Compound	Symmetry	System	Method	Volume [Å³ per atom]
rhombohedral Zr$_4$CN$_3$	#166	-0.75% biaxial strain in the (10-10) plane	DFT-PBEsol	11.9
trigonal Na$_2$PO$_8$Br	#143	-	DFT-PBEsol	27.0